crystal	symmetry	system	method	ionization energy [eV]
Sn2CaTe3(100) surface	Immm	11.2 Å thick film	MS1	4.07
CaCdPH	P63mc	(11-20) surface, 10.5 Å film	r2SCAN+D3(BJ)-ATM	4.45